Calculated properties

crystal; space group; theory; reflectance (450 nm) [%]; reflectance (550 nm) [%]; reflectance (633 nm) [%]; reflectance (650 nm) [%]
hexagonal Zr4PN3; P6_3/mmc; DFT (r2SCAN); 55; 75; 74; 73
Ba3Mg2Sn9; Immm; DFT (r2SCAN); 58; 59; 60; 60
monoclinic Pd8AuSb2; C2/m; DFT (r2SCAN); 53; 56; 59; 60
Sc4RuCu2; R-3m; DFT (r2SCAN); 47; 43; 47; 48